We ran LDA on CrNaS2 (P-3m1) and found that its formation energy per atom is -1.07 eV atom⁻¹.

We ran r2SCAN on Ru2Sc (Fd-3m) and found that its formation energy per atom is -0.37 eV atom⁻¹.

We ran rev-vdW-DF2 on MnPdSeS3 (Cm) and found that its formation energy per atom is -0.46 eV atom⁻¹.

When Cu4PdCa5 (P4/mmm) is calculated with r2SCAN, the formation energy per atom is -0.13 eV atom⁻¹.

When HgBe3S4 (P-43m) is calculated with PBEsol, the formation energy per atom is -0.79 eV atom⁻¹.

When TaMnPt6 (P4/mmm) is calculated with PBEsol, the formation energy per atom is -0.57 eV atom⁻¹.

We ran optB88-vdW on Ni4IrW (F-43m) (remark: doubtful: it includes the strain energy of another functional's geometry) and found that its formation energy per atom is -0.09 eV atom⁻¹.

When Al2TeS4 (C2/m) is calculated with r²SCAN+D4, the formation energy per atom is -0.89 eV atom⁻¹.